* CaCs2ClI3 in Immm, (010) facet, 15.1 Å film: SG4 CBM depth below vacuum 1.61 eV
* Y3ZnN (yttrium zinc nitride) in Pnma: DFT (r2SCAN) (remark: doubtful: the average over energy may be far from the value at the Fermi level itself, and can even change the other way) DOS near E_F (about ±0.4 eV) 0.291 states/eV per atom